Calculated properties

- Si(100)-(2×1), with one F on each dimer atom, etch step F2(g) → F (on a further Si and a further Si) + F (on a further Si), with the surface's Si-Si parted (the first reaction of F2 near the Sn-Si back bond of (*Si)SnF3; once the site has reacted with 2 F2; Sn in place of the reacting Si atom), 1.18 nm² cell: r²SCAN+rVV10 zero-point correction to the adsorption energy before reaction 0.02 eV, zero-point correction to the reaction energy (from the separated reactants to the product) 0.06 eV